Calculated properties

| Crystal | Space group | Case | Method | Remark | Result |
|---|---|---|---|---|---|
| bare wurtzite ZnO(10-10) | - | ordered monolayer of the sulfonic acid C6H6O3S (R-SO3H → RSO3* + H*, R = phenyl, H* on a surface anion), 2.39 molecules per nm², 2 per cell | r2SCAN+rVV10 on rev-vdW-DF2 geometries | this kind of calculation missed its lab check; such changes were mostly too negative | surface-dipole contribution to the work function change on coating (vacuum-level step, no band bending) -0.63 eV |
| α-cristobalite SiO₂(101) surface with 4.9 single silanol groups per nm² | - | band of the symmetric Si-Cl stretch of Cl bonded to Si (one mode per cell) at the reacting site after the step O-SiMe3* + Si2Cl6 → O-Si(SiCl3)Cl2* + SiMe3Cl (earlier: SiMe3(NMe2) binds at O-H and loses NMe2 as HNMe2; SiCl3 = trichlorosilyl), 1.6 nm² per periodic cell | PBEsol | the product may have lower forms | average length of the stretching bonds 2.054 angstrom |
| germanium (001) (clean, 2x1 reconstruction) | - | band of the wag of BH2 bonded to two Ge (one mode per cell) at the reacting site after the step BH3(g) → BH2* + H* (at the two atoms of one dimer (bare Ge and bare Ge)), 2.6 nm² per periodic cell | PBEsol | not checked against measurements; other bonds also changed, which the equation doesn't show; the product may have lower forms; rough, from few k-points | in-plane infrared intensity I_x + I_y per cell 63 km/mol |
| Pca2₁ HfO₂ with 6.25% Ti on the cation sites | - | (001) film, 0% biaxial strain, Hf₃₀Ti₂O₆₄ SQS cell, homogeneous polarization switching via Pbcm with O crossing the cation planes | PBEsol | the same calculation in r2SCAN+rVV10 missed its lab check; real films switch at far lower fields | forward-switching intrinsic E_c, from the steepest gradient of the energy–polarization path 17.4 MV/cm; intrinsic E_c from the steepest slope of the path (backward) 17.4 MV/cm |
| gaseous Co(OMe)2 | - | name: dimethoxocobalt | binary-encounter-Bethe (BEB) theory on G0W0 levels//ωB97X-D3(BJ) | not checked against measurements | electron-impact total ionization cross section (TICS) at 70 eV 13.2 Å²; electron-impact total ionization cross section (TICS) at 100 eV 13.4 Å²; electron-impact total ionization cross section (TICS) at 200 eV 11.5 Å²; electron-impact total ionization cross section (TICS) at 500 eV 7.32 Å²; electron-impact total ionization cross section (TICS) at 1000 eV 4.60 Å² |
| a-InGaZnO (In:Ga:Zn = 5:1:3) | - | mean spectrum of 8 random O atoms, defect-free, melt-quenched sample 6, broadened by 1 eV, energy scale aligned to the experimental peak of ZnO | r2SCAN with half a core hole | such values missed their lab check; a learned potential made the glass | leading-edge position of the O K-edge XAS at σ_abs = 0.25 Mb 531.53 eV; intensity-weighted mean energy of the O K-edge absorption (528–548 eV) 538.73 eV; O K-edge NEXAFS peak position (1st of 2) 534.3 eV; position of the 2nd of 2 oxygen K-edge absorption peaks 537.6 eV |
| Cr impurity in the Σ5 (001) twist GB of bcc Mo | - | one impurity atom per 0.99 nm² | r2SCAN | only its sign was checked against measurements | Rice-Wang change in cleavage work per impurity atom (negative when embrittling), impurity at its minimum-energy site on either cleaved surface 0.19 eV; change in work of separation per unit area (solute at its most stable site on either fracture surface) 0.03 J m⁻² |
| rutile TiO₂ | No. 136 | substitutional molybdenum on the titanium site (Mo_Ti), charge -1, spin 3/2, about D2h symmetry, nucleus: O with 2 Ti at 1.90 to 1.92 Å and 1 Mo at 2.06 Å, 2.06 Å from the atom with the most spin, mean of 4 alike | r2SCAN on HSE06 geometries | in a test radical the isotropic part was over 25% off the all-electron value | ¹⁷O hyperfine coupling (A_xx + A_yy + A_zz)/3 0.14 MHz; ¹⁷O anisotropic HFCC A_aniso (A∥ = A_iso + 2A_aniso) 0.98 MHz |